Calculated properties

With HSE06 hybrid DFT, we obtain for Zn3SnO (zinc tin oxide) [Pm-3m, no. 221] a calculated band gap of 0.00 eV.

Calculations on Nb2IrCo [R-3m] with HSE06 hybrid DFT (remark: doubtful: the cell isn't fully relaxed) yield a calculated band gap of 0.00 eV.

Calculations on ZrV2C2 (zirconium vanadium carbide) [R-3m, no. 166] with PBEsol+DMFT yield a calculated band gap of 0.00 eV.

Calculations on CsReCl6 (cesium rhenium chloride) [R-3m, no. 166] (at a pressure of 1 GPa) with r2SCAN meta-GGA yield a calculated band gap of 0.00 eV.

With DFT (PBEsol), we obtain for KNaMnCl6 [P312] a calculated band gap of 1.69 eV.

With DD-PBE0, we obtain for indium β-alumina (InAl11O17) ((10-10) biaxial strain, ε_∥ = +2%, ε_⊥ = 0) a calculated band gap of 6.03 eV.

With DD-RSH-CAM, we obtain for SrCaSnO4 [Cmcm] a calculated band gap of 5.86 eV.

With BEEF-vdW, we obtain for Te3P4 [R-3m, no. 166] a calculated band gap of 0.00 eV.

With r2SCAN meta-GGA, we obtain for intermetallic Nb5V2 [I4/mmm, no. 139] ((001) biaxial strain, ε_∥ = -3.6%, ε_⊥ = 0) a calculated band gap of 0.00 eV.

With HSE06 hybrid DFT, we obtain for intermetallic MnFeCo3Ni3 [Cccm, no. 66] ((001) in-plane biaxial strain of +2%) a calculated band gap of 0.00 eV.

With DFT (PBEsol), we obtain for MnGaO3 (manganese gallium oxide) [P63/mmc, no. 194] a calculated band gap of 0.00 eV.

With DFT (PBEsol), we obtain for Ni2AgAuSe8 (nickel silver gold selenide) [C2/m, no. 12] a calculated band gap of 0.00 eV.